First-principles data

pristine monoclinic HfO2(001), surface Hf atom (bonded to 6 O, and to Cl of the adsorbate; 1.1 Å below the adsorbate-free surface's top heavy atom; one of 2 alike) beside intact adsorbed AlCl3, at a coverage of 0.95/nm²; PBEsol ΔSCF on r²SCAN+rVV10 geometries (remark: its lab check passed, but had no case like this; the surface is metastable, as it has a lower form; its calibration, in a metal, may not carry over; at best metastable, as a reacted form is lower; less sure for a transition metal in a compound); Hf 4f7/2 core ionization energy (relative to the vacuum level of the surface with no adsorbate, calibrated using one experimental peak): 21.97 eV